Computed values

Crystal & Case & Functional & Lowest Wiberg bond order from Mn to ammonia & Highest Wiberg bond order from Mn to ammonia & Mn–OH₂ bond order (Wiberg) \\
\hline
aqueous [Mn(NH3)5(H2O)]²⁺ & octahedral, sextet & ωB97M-V/SMD//B3LYP-D4 with no outer waters & 0.17 & 0.18 & 0.11 \\